| Crystal | Space group | Theory | Result |
|---|---|---|---|
| trigonal Ba$_2$H$_3$Cl | P$\bar{3}$m1 | r²SCAN shifted to the HSE06 gap | ordinary-ray index of refraction at a wavelength of 589 nm 2.04; refractive index along the c axis at 589 nm 1.96 |
| Tl3YPu2Se6 | C2/m | r²SCAN+rVV10 shifted to the HSE06 gap | principal refractive index at 589 nm (axis nearly normal to the ab plane) 2.83; refractive index along the b axis at 589 nm 3.00; n(589 nm) at 9° from the a axis 3.02 |
| trigonal Rb$_2$LiIrH$_6$ | P$\bar{3}$m1 | r²SCAN shifted to the HSE06 gap | ordinary-ray index of refraction at a wavelength of 589 nm 1.78; refractive index along the c axis at 589 nm 1.81 |
| triclinic Br$_2$F$_5$ | P$\bar{1}$ | r²SCAN+rVV10 shifted to the HSE06 gap | n(589 nm) at 50° from the a axis 1.66; index of refraction at 35° to the b-axis for a wavelength of 589 nm 2.04; n(589 nm) at 48° from the a axis 2.89 |
| SrZnF6 | P-1 | r²SCAN shifted to the HSE06 gap | principal refractive index at 589 nm (axis inclined 42° to c) 1.61; index of refraction at 22° to the b-axis for a wavelength of 589 nm 1.81; n(589 nm) at 28° from the a axis 2.76 |
| Al8Ta6O27F | P1 | r²SCAN shifted to the HSE06 gap | principal refractive index at 589 nm (axis inclined 28° to c) 1.78; n(589 nm) at 20° from the a axis 1.83; index of refraction at 47° to the b-axis for a wavelength of 589 nm 1.87 |
| C13H14Br2Ti | C2/c | r²SCAN+rVV10 shifted to the HSE06 gap | principal refractive index at 589 nm (axis inclined 16° to c) 1.93; refractive index along the b axis at 589 nm 1.93; n(589 nm) at 38° from the a axis 1.96 |
| triclinic C$_{21}$H$_{28}$Cl$_6$O$_3$ | P1 | r²SCAN+rVV10 shifted to the HSE06 gap | index of refraction at 36° to the b-axis for a wavelength of 589 nm 1.64; principal refractive index at 589 nm (axis inclined 24° to c) 1.75; n(589 nm) at 34° from the a axis 1.76 |
| monoclinic Ag$_2$PdF$_7$ | C2/c | r²SCAN shifted to the HSE06 gap | n(589 nm) at 18° from the a axis 2.05; principal refractive index at 589 nm (axis inclined 14° to c) 2.27; refractive index along the b axis at 589 nm 2.52 |
| monoclinic Cs$_3$Mn$_4$P$_{12}$O$_{36}$ | Cm | r²SCAN+U shifted to the HSE06 gap | refractive index n at 589 nm for polarisation normal to (100) 1.59; refractive index along the b axis at 589 nm 1.60; refractive index along the c axis at 589 nm 2.10 |
| tetragonal Rb$_2$ZnSnTe$_4$ | I$\bar{4}$2m | r²SCAN+rVV10 shifted to the HSE06 gap | ordinary-ray index of refraction at a wavelength of 589 nm 2.93; refractive index along the c axis at 589 nm 3.40 |
| rhombohedral HgMnS$_2$ | R$\bar{3}$m | r²SCAN shifted to the HSE06 gap | ordinary-ray index of refraction at a wavelength of 589 nm 4.34; refractive index along the c axis at 589 nm 3.34 |
| monoclinic Li$_4$Nb$_3$V$_3$Sb$_2$O$_{16}$ | Cm | r²SCAN+U shifted to the HSE06 gap | n(589 nm) at 44° from the a axis 2.16; principal refractive index at 589 nm (axis inclined 43° to c) 2.28; refractive index along the b axis at 589 nm 2.78 |
| RbAu2SbSe4 | I222 | r²SCAN+rVV10 shifted to the HSE06 gap | refractive index at 589 nm for light polarized along a 3.46; refractive index along the b axis at 589 nm 3.02; refractive index along the c axis at 589 nm 2.97 |
| rhombohedral TlTmS$_2$ | R$\bar{3}$m | r²SCAN+rVV10 shifted to the HSE06 gap | ordinary-ray index of refraction at a wavelength of 589 nm 2.73; refractive index along the c axis at 589 nm 2.86 |
| monoclinic C$_{14}$H$_{20}$N$_2$O$_4$ | C2/c | r²SCAN+rVV10 shifted to the HSE06 gap | n(589 nm) at 25° from the a axis 1.56; principal refractive index at 589 nm (axis inclined 15° to c) 1.78; refractive index along the b axis at 589 nm 1.98 |
| orthorhombic Ba$_2$CaS$_3$ | Immm | r²SCAN+rVV10 shifted to the HSE06 gap | refractive index at 589 nm for light polarized along a 2.21; refractive index along the b axis at 589 nm 2.21; refractive index along the c axis at 589 nm 2.22 |
| tetragonal Na$_3$AgCl$_4$ | I4/mmm | r²SCAN shifted to the HSE06 gap | ordinary-ray index of refraction at a wavelength of 589 nm 1.72; refractive index along the c axis at 589 nm 1.70 |
| Cs4NaNp3O12 | Immm | r²SCAN shifted to the HSE06 gap | refractive index at 589 nm for light polarized along a 2.03; refractive index along the b axis at 589 nm 2.01; refractive index along the c axis at 589 nm 1.99 |
| rhombohedral Zn$_3$ScGaO$_6$ | R3m | r²SCAN shifted to the HSE06 gap | ordinary-ray index of refraction at a wavelength of 589 nm 1.96; refractive index along the c axis at 589 nm 1.94 |
| monoclinic Na$_3$CeAc$_2$Se$_6$ | C2/m | r²SCAN+rVV10 shifted to the HSE06 gap | principal refractive index at 589 nm (axis inclined 37° to c) 2.10; refractive index along the b axis at 589 nm 2.20; n(589 nm) at 47° from the a axis 2.20 |
| tetragonal KNaCmNbO$_5$ | P4/nmm | r²SCAN shifted to the HSE06 gap | ordinary-ray index of refraction at a wavelength of 589 nm 1.94; refractive index along the c axis at 589 nm 1.92 |
| monoclinic K$_2$Zn$_3$(SeO$_3$)$_4$ | C2/c | r²SCAN shifted to the HSE06 gap | n(589 nm) at 30° from the a axis 1.70; principal refractive index at 589 nm (axis inclined 27° to c) 1.80; refractive index along the b axis at 589 nm 1.81 |
| Ca1 Co1 Np1 O6 | #163 | r²SCAN shifted to the HSE06 gap with spin–orbit coupling | ordinary-ray index of refraction at a wavelength of 589 nm 2.49; refractive index along the c axis at 589 nm 2.14 |
| hexagonal Po$_2$Se | P6$_3$mc | r²SCAN+rVV10 shifted to the HSE06 gap | ordinary-ray index of refraction at a wavelength of 589 nm 6.71; refractive index along the c axis at 589 nm 6.80 |
| triclinic C$_{10}$H$_6$BrN$_3$S | P$\bar{1}$ | r²SCAN+rVV10 shifted to the HSE06 gap | index of refraction at 35° to the b-axis for a wavelength of 589 nm 1.57; n(589 nm) at 22° from the a axis 2.10; principal refractive index at 589 nm (axis inclined 46° to c) 2.37 |
| rhombohedral FrTlCl$_3$ | R$\bar{3}$ | r²SCAN+rVV10 shifted to the HSE06 gap | ordinary-ray index of refraction at a wavelength of 589 nm 2.83; refractive index along the c axis at 589 nm 2.72 |
| HgCd2Te3 | Cmc21 | r²SCAN+rVV10 shifted to the HSE06 gap | refractive index at 589 nm for light polarized along a 3.12; refractive index along the b axis at 589 nm 3.13; refractive index along the c axis at 589 nm 3.15 |
| monoclinic lithium metatitanate | - | r²SCAN shifted to the HSE06 gap | refractive index along c* at a wavelength of 589 nm 2.02; refractive index at 589 nm for light polarized along a 2.15; refractive index along the b axis at 589 nm 2.16 |
| monoclinic FrAl$_5$S$_8$ | C2/m | r²SCAN shifted to the HSE06 gap | n(589 nm) at 16° from the a axis 2.46; refractive index along the b axis at 589 nm 2.50; principal refractive index at 589 nm (axis inclined 31° to c) 2.51 |
| FrMnF3 | R-3m | r²SCAN+U shifted to the HSE06 gap | ordinary-ray index of refraction at a wavelength of 589 nm 1.58; refractive index along the c axis at 589 nm 1.59 |
| tetragonal Rb$_2$MoIBr$_5$ | I4mm | r²SCAN+U+rVV10 shifted to the HSE06 gap | ordinary-ray index of refraction at a wavelength of 589 nm 2.70; refractive index along the c axis at 589 nm 2.09 |